First-principles data

According to r2SCAN + spin-orbit coupling, Ag1 Al1 O6 Si2 (space group No. 15) has a valence spin splitting of 0.00 meV, a valence spin splitting coefficient α of 0.00 eV Å, a conduction spin splitting of 0.00 meV and a conduction spin splitting coefficient α of 0.00 eV Å.
According to r2SCAN + spin-orbit coupling, Br3 Ga1 Sn1 (space group No. 161) has a valence spin splitting of 0.00 meV and a conduction spin splitting of 60 meV.